Calculated properties

[optB88-vdW//rev-vdW-DF2] reaction CH3NC(CH3)NCH2* + O* → CH3NC(CH3)NCH* + OH* on the Ru(0001) surface (remark: the same calculation in rev-vdW-DF2 missed its lab check): activation barrier from the separately adsorbed reactants = 1.63 eV